Compound  System  Method  Upward displacement of the O atom at 4.26 fs [Å]  Upward displacement of the O atom at 8.84 fs [Å]  Upward displacement of the O atom at 13.08 fs [Å]  Upward displacement of the O atom at 18.97 fs [Å]  Upward displacement of the O atom at 26 fs [Å]  Upward displacement of the O atom at 32.81 fs [Å]
bare Al$_2$O$_3$(1$\bar{1}$02) in the α phase  recoil ejection of O from the surface, single recoil event of 13.66 eV, O knocked outward at 0° to the surface normal, starting 0.92 Å below the highest atom, 4 O-Al bonds to the substrate, 1.22 nm² supercell at 0 K  r2SCAN molecular dynamics  0.54  1.07  1.52  2.05  2.58  3.03